Computed values

## HfTiSe$_{2}$Te$_{2}$ (P3m1, No. 156), Bi incorporated on the Te sublattice (site 2 of 4), substituted fraction x = 1/12
PET-MAD-S 1.6 (machine-learned potential) results
remark: doubtful: it includes the strain energy of another functional's geometry
substitution energy E$_{sub}$: 1.34 eV

## Au$_{3}$NbTe$_{4}$ (P-43m, No. 215), Se incorporated on the Te sublattice, substituted fraction x = 1/16
r²SCAN results
substitution energy E$_{sub}$: -0.19 eV

## YIrZn (P31m, No. 157), Cu incorporated on the Zn sublattice, substituted fraction x = 1/9
r²SCAN+SOC results
remark: doubtful: it includes the strain energy of another functional's geometry
substitution energy E$_{sub}$: 0.63 eV

## half-Heusler MgNiSb, In incorporated on the Mg sublattice, substituted fraction x = 1/8
optB88-vdW results
substitution energy E$_{sub}$: 0.79 eV

## MgSn$_{2}$ (R32, No. 155), Mn incorporated on the Mg sublattice, substituted fraction x = 1/8
BEEF-vdW results
remark: doubtful: it includes the strain energy of another functional's geometry
substitution energy E$_{sub}$: 0.91 eV

## L21 MnFe$_{2}$Si, Cr incorporated on the Si sublattice, substituted fraction x = 1/8
GGA-PBEsol results
substitution energy E$_{sub}$: 2.16 eV

## TiMo$_{3}$Se$_{8}$ (Pmm2, No. 25), Sb incorporated on the Se sublattice (site 3 of 4), substituted fraction x = 1/16
DFT-LDA results
remark: doubtful: it includes the strain energy of another functional's geometry
substitution energy E$_{sub}$: 1.88 eV

## Al$_{3}$B$_{3}$P$_{4}$As$_{2}$ (Cm, No. 8), Ga incorporated on the B sublattice (next to 1 As and 3 P), substituted fraction x = 1/6
PET-MAD-S 1.6 (machine-learned potential) results
substitution energy E$_{sub}$: -1.24 eV

## YRhBC (P4/nmm, No. 129), N incorporated on the C sublattice, substituted fraction x = 1/8
r²SCAN results
substitution energy E$_{sub}$: -2.90 eV

## Ta$_{3}$TiVC$_{5}$ (R3m, No. 160), Zr incorporated on the Ta sublattice (site 3 of 3), substituted fraction x = 1/12
HSE results
remark: doubtful: the cells may differ in a second way, such as a distortion that only some of them made, so their differences needn't come from the stated change
substitution energy E$_{sub}$: -0.56 eV

## α-PbO$_{2}$, C incorporated on the Pb sublattice, substituted fraction x = 1/8
DFT-LDA results
remark: doubtful: it includes the strain energy of another functional's geometry
substitution energy E$_{sub}$: 3.34 eV

## In$_{5}$P$_{2}$AsSb$_{2}$ (I-4m2, No. 119), Sn incorporated on the In sublattice (next to 2 P and 2 Sb), substituted fraction x = 1/25
r²SCAN results
remark: doubtful: the k-mesh, or the interpolation on it, may be too coarse
substitution energy E$_{sub}$: 0.91 eV

## Y$_{2}$TaNbO$_{8}$ (Cm, No. 8), vanadium incorporated on the Ta sublattice, substituted fraction x = 1/4
r²SCAN results
remark: doubtful: the cell isn't fully relaxed
substitution energy E$_{sub}$: 2.53 eV

## LaCu2GeSi (I4mm), As substituting for Si, 1 in 5
GGA-PBEsol results
substitution energy E$_{sub}$: -0.23 eV

## Sr$_{2}$Pd$_{6}$Ge$_{3}$ (P31m, No. 157), Zr incorporated on the Sr sublattice, substituted fraction x = 1/6
r²SCAN results
substitution energy E$_{sub}$: 0.63 eV

## La2Zn3AlGe4 (C222), Si substituting for Ge (site 1 of 3), 1 in 12
DFT-LDA results
remark: doubtful: it includes the strain energy of another functional's geometry
substitution energy E$_{sub}$: 0.19 eV